Simulation summary

crystal	symmetry	system	theory	average nearest-neighbor distance [Å]	vertical distance between the film's topmost and bottommost nuclei [Å]	minimum interatomic distance [Å]
InSnBr3 (11-20)	R3c, rhombohedral	8.0 Å thick	DFT-PBEsol	2.784	6.567	2.635